First-principles data

Calculations on Ni1 Pd5 [P4/mmm] with PBEsol yield an elastic constant C13 of 178.0 GPa, an elastic constant C33 of 249.0 GPa, an elastic constant C44 of 98.35 GPa, a largest spin moment on one atom of 0.906 μB, a Poisson's ratio (Hill average) of 0.350 and a longitudinal speed of sound in a polycrystal of 5.013 km/s.

With PBEsol, we obtain for Al3 Ga3 In1 N7 [R3m] an elastic constant C13 of 87.12 GPa, an elastic constant C33 of 393.1 GPa, an elastic constant C44 of 79.32 GPa, a Poisson's ratio (Hill average) of 0.276, a Vickers hardness (empirical estimate) of 14.53 GPa and a longitudinal speed of sound in a polycrystal of 7.753 km/s.

Calculations on Hg1 S3 Se3 Zn5 [P3m1] with PBEsol yield an elastic constant C13 of 43.05 GPa, an elastic constant C33 of 123.9 GPa, an elastic constant C44 of 23.91 GPa, a Poisson's ratio (Hill average) of 0.322, a longitudinal speed of sound in a polycrystal of 4.359 km/s and a transverse speed of sound in a polycrystal of 2.234 km/s.

Calculations on Ge1 Ru1 V1 [P-6m2] with PBEsol yield an elastic constant C13 of 78.01 GPa, an elastic constant C33 of 398.7 GPa, an elastic constant C44 of 43.45 GPa, a Drude plasma energy (mean over directions) of 5.180 eV, a Drude plasma energy (in the basal plane) of 4.660 eV and a Drude plasma energy (along c) of 6.087 eV.

With HSEsol, we obtain for As2 Ba3 H3 Sb1 Zn3 [R3] an elastic constant C13 of 26.61 GPa, an elastic constant C33 of 69.03 GPa, an elastic constant C44 of 40.75 GPa, a Poisson's ratio (Hill average) of 0.208, a longitudinal speed of sound in a polycrystal of 4.173 km/s and a transverse speed of sound in a polycrystal of 2.533 km/s.

Calculations on Pd1 Ta1 [P4/nmm] with PBEsol yield an elastic constant C13 of 178.0 GPa, an elastic constant C33 of 313.3 GPa, an elastic constant C44 of 122.4 GPa and a Poisson's ratio (Hill average) of 0.360.

With PBEsol, we obtain for ordered Sc0.4In0.2Al0.4N [R3m] an elastic constant C13 of 95.61 GPa, an elastic constant C33 of 476.9 GPa, an elastic constant C44 of 129.7 GPa, a Poisson's ratio (Hill average) of 0.234, a longitudinal speed of sound in a polycrystal of 8.788 km/s and a transverse speed of sound in a polycrystal of 5.175 km/s.

With r2SCAN, we obtain for Cu1 Mo1 Rh2 [I4/mmm] an elastic constant C13 of 218.3 GPa, an elastic constant C33 of 380.7 GPa, an elastic constant C44 of 130.8 GPa, a Poisson's ratio (Hill average) of 0.322, a longitudinal speed of sound in a polycrystal of 6.019 km/s and a transverse speed of sound in a polycrystal of 3.083 km/s.

With PBEsol, we obtain for Br2 Ca3 I1 Sb1 [P4/mmm] an elastic constant C13 of 10.13 GPa, an elastic constant C33 of 81.04 GPa, an elastic constant C44 of 14.15 GPa, a Poisson's ratio (Hill average) of 0.243, a longitudinal speed of sound in a polycrystal of 3.905 km/s and a transverse speed of sound in a polycrystal of 2.276 km/s.

Calculations on aluminium thiophosphate (AlPS4) [I-4] with PBEsol yield an elastic constant C13 of 23.31 GPa, an elastic constant C33 of 40.77 GPa, an elastic constant C44 of 26.89 GPa, a Poisson's ratio (Hill average) of 0.226, a longitudinal speed of sound in a polycrystal of 4.438 km/s and a transverse speed of sound in a polycrystal of 2.641 km/s.

Calculations on Ag1 Nb1 Zn2 [P4/mmm] with PBEsol yield an elastic constant C13 of 113.7 GPa, an elastic constant C33 of 164.9 GPa, an elastic constant C44 of 88.02 GPa, a Drude plasma energy (mean over directions) of 5.707 eV, a Drude plasma energy (in the basal plane) of 6.221 eV and a Drude plasma energy (along c) of 4.505 eV.

With rev-vdW-DF2, we obtain for Ca1 Pd1 Te1 [P-6m2] an elastic constant C13 of 19.87 GPa, an elastic constant C33 of 81.83 GPa, an elastic constant C44 of 13.39 GPa, a Poisson's ratio (Hill average) of 0.394, a longitudinal speed of sound in a polycrystal of 3.605 km/s and a transverse speed of sound in a polycrystal of 1.508 km/s.

With PBEsol, we obtain for LiThNSe [R-3m] an elastic constant C13 of 44.98 GPa, an elastic constant C33 of 124.1 GPa, an elastic constant C44 of 48.12 GPa, a Poisson's ratio (Hill average) of 0.267, a longitudinal speed of sound in a polycrystal of 4.416 km/s and a transverse speed of sound in a polycrystal of 2.491 km/s.

Calculations on Al2 Gd1 Pt5 [I4/mmm] with HSE06 yield an elastic constant C13 of 141.6 GPa, an elastic constant C33 of 262.5 GPa, an elastic constant C44 of 86.62 GPa, a largest spin moment on one atom of 7.055 μB, a Poisson's ratio (Hill average) of 0.324 and a longitudinal speed of sound in a polycrystal of 4.275 km/s.

With PBEsol, we obtain for CaAgSbO4 [I-4] an elastic constant C13 of 41.93 GPa, an elastic constant C33 of 36.53 GPa, an elastic constant C44 of 5.64 GPa, a Poisson's ratio (Hill average) of 0.454, a longitudinal speed of sound in a polycrystal of 3.235 km/s and a transverse speed of sound in a polycrystal of 0.938 km/s.

Calculations on Al3B3P4As2 [P3m1] with r2SCAN yield an elastic constant C13 of 49.29 GPa, an elastic constant C33 of 273.3 GPa, an elastic constant C44 of 60.59 GPa, a Poisson's ratio (Hill average) of 0.223, a Vickers hardness (empirical estimate) of 10.78 GPa and a longitudinal speed of sound in a polycrystal of 7.906 km/s.

Calculations on Mn1 Pt1 Zr1 [P4/nmm] with HSE06 (remark: not the ground state) yield an elastic constant C13 of 97.73 GPa, an elastic constant C33 of 153.2 GPa, an elastic constant C44 of 67.56 GPa, a largest spin moment on one atom of 4.480 μB, a Poisson's ratio (Hill average) of 0.312 and a longitudinal speed of sound in a polycrystal of 4.405 km/s.

With PBEsol, we obtain for Fe6 In1 Si1 [P4/mmm] an elastic constant C13 of 186.9 GPa, an elastic constant C33 of 196.9 GPa, an elastic constant C44 of 147.8 GPa, a largest spin moment on one atom of 2.634 μB, a Poisson's ratio (Hill average) of 0.345 and a longitudinal speed of sound in a polycrystal of 5.837 km/s.

With PBEsol, we obtain for Cu1 In2 Nb1 [P4/mmm] an elastic constant C13 of 95.74 GPa, an elastic constant C33 of 201.2 GPa, an elastic constant C44 of 77.13 GPa, a Drude plasma energy (mean over directions) of 4.284 eV, a Drude plasma energy (in the basal plane) of 4.220 eV and a Drude plasma energy (along c) of 4.407 eV.

With PBEsol, we obtain for ordered RbLaS0.5Se1.5 [P3m1] an elastic constant C13 of 20.85 GPa, an elastic constant C33 of 55.66 GPa, an elastic constant C44 of 18.88 GPa, a Poisson's ratio (Hill average) of 0.264, a longitudinal speed of sound in a polycrystal of 3.659 km/s and a transverse speed of sound in a polycrystal of 2.072 km/s.

With PBEsol, we obtain for As2 Hf1 O8 Sr1 [P-3m1] an elastic constant C13 of 29.67 GPa, an elastic constant C33 of 99.13 GPa, an elastic constant C44 of 36.56 GPa, a Poisson's ratio (Hill average) of 0.283, a longitudinal speed of sound in a polycrystal of 4.931 km/s and a transverse speed of sound in a polycrystal of 2.715 km/s.

Calculations on As2 Ca1 Li4 [R-3m] with PBEsol yield an elastic constant C13 of 12.28 GPa, an elastic constant C33 of 84.05 GPa, an elastic constant C44 of 29.28 GPa, a Poisson's ratio (Hill average) of 0.164, a longitudinal speed of sound in a polycrystal of 5.521 km/s and a transverse speed of sound in a polycrystal of 3.499 km/s.

With PBEsol, we obtain for TlHF2 [R-3m] an elastic constant C13 of 22.64 GPa, an elastic constant C33 of 36.91 GPa, an elastic constant C44 of 2.44 GPa, a Poisson's ratio (Hill average) of 0.432, a longitudinal speed of sound in a polycrystal of 2.347 km/s and a transverse speed of sound in a polycrystal of 0.810 km/s.

Calculations on Ba2 Co1 Li2 O2 Se2 [I4/mmm] with PBEsol yield an elastic constant C13 of 42.43 GPa, an elastic constant C33 of 89.96 GPa, an elastic constant C44 of 42.20 GPa, a largest spin moment on one atom of 1.895 μB, a Poisson's ratio (Hill average) of 0.249 and a longitudinal speed of sound in a polycrystal of 4.561 km/s.

Calculations on LaTlS2 [R-3m] with PBEsol yield an elastic constant C13 of 32.76 GPa, an elastic constant C33 of 64.21 GPa, an elastic constant C44 of 25.86 GPa, a Poisson's ratio (Hill average) of 0.286, a longitudinal speed of sound in a polycrystal of 3.567 km/s and a transverse speed of sound in a polycrystal of 1.953 km/s.

With PBEsol, we obtain for stannite CZSiS [I-42m] an elastic constant C13 of 75.87 GPa, an elastic constant C33 of 122.0 GPa, an elastic constant C44 of 51.36 GPa, a Poisson's ratio (Hill average) of 0.321, a longitudinal speed of sound in a polycrystal of 5.862 km/s and a transverse speed of sound in a polycrystal of 3.013 km/s.

Calculations on C6 Mg1 N6 O6 Pb2 [R-3] with PBEsol (remark: doubtful: the cell isn't fully relaxed) yield an elastic constant C13 of 30.85 GPa, an elastic constant C33 of 77.83 GPa, an elastic constant C44 of 11.68 GPa and a Poisson's ratio (Hill average) of 0.306.

Calculations on Ba2 Br1 Ga1 O3 [P4/nmm] with PBEsol yield an elastic constant C13 of 24.35 GPa, an elastic constant C33 of 30.86 GPa, an elastic constant C44 of 26.32 GPa, a Poisson's ratio (Hill average) of 0.219, a longitudinal speed of sound in a polycrystal of 3.647 km/s and a transverse speed of sound in a polycrystal of 2.188 km/s.

Calculations on Pb2SnS2Se [P3m1] with optPBE-vdW yield an elastic constant C13 of 30.45 GPa, an elastic constant C33 of 56.33 GPa, an elastic constant C44 of 29.67 GPa, a Poisson's ratio (Hill average) of 0.264, a longitudinal speed of sound in a polycrystal of 3.347 km/s and a transverse speed of sound in a polycrystal of 1.894 km/s.

With PBEsol, we obtain for Ga1 O6 Sc1 W1 [P-31c] an elastic constant C13 of 117.0 GPa, an elastic constant C33 of 250.4 GPa, an elastic constant C44 of 85.46 GPa, a Poisson's ratio (Hill average) of 0.299, a longitudinal speed of sound in a polycrystal of 6.743 km/s and a transverse speed of sound in a polycrystal of 3.607 km/s.

Calculations on ordered MgS0.8Te0.2 [I-4m2] with PBEsol yield an elastic constant C13 of 47.14 GPa, an elastic constant C33 of 58.09 GPa, an elastic constant C44 of 22.25 GPa, a Poisson's ratio (Hill average) of 0.364, a longitudinal speed of sound in a polycrystal of 5.360 km/s and a transverse speed of sound in a polycrystal of 2.477 km/s.

With PBEsol, we obtain for Cu1 La1 Mg1 P2 [P3m1] an elastic constant C13 of 54.73 GPa, an elastic constant C33 of 130.3 GPa, an elastic constant C44 of 41.45 GPa, a Poisson's ratio (Hill average) of 0.270, a longitudinal speed of sound in a polycrystal of 5.461 km/s and a transverse speed of sound in a polycrystal of 3.066 km/s.